Computed values

Crystal & System & Method & Remark & Result \\
\hline
bare AlN(10-10) & band of the C-H stretch of CH3 bonded to N (the 6th highest in wavenumber of 6 such; one mode per cell) at the reacting site after the step Hf(NMe2)4 → Hf(NMe2)3* + NMe2*, 0.9 nm² cell & PBEsol & the product may have lower forms & harmonic wavenumber 2457 cm-1 \\
Se-site-doped 2H-WSe$_{2}$ (P63/mmc) with an atomic ratio P/(Se + P) of 2.08% (6.7×10²⁰ cm⁻³) & bulk layered crystal, periodic array of neutral dopants, at the undoped r2SCAN+rVV10 lattice, no spin-orbit coupling & TASK on r2SCAN+rVV10 geometries & the same calculation in HSE06 missed its lab check & calculated change in the band gap on doping (between the host-like band edges) -0.099 eV \\